DFT results

| compound | symmetry | case | theory | result |
|---|---|---|---|---|
| Co<sub>3</sub>Si | Pm-3m, #221 | spins alternating (111) planes | GGA-PBEsol | calculated density 8.405 g cm⁻³; mean NN distance 2.428 angstrom |
| antiperovskite SnCa<sub>3</sub>O | Pm-3m, #221 | -0.75% biaxial strain in the (110) plane | r²SCAN | E<sub>strained</sub> − E<sub>unstrained</sub> 1.350 meV atom⁻¹; average in-plane stress (σ<sub>xx</sub> + σ<sub>yy</sub>)/2 (tensile > 0) -1.135 GPa |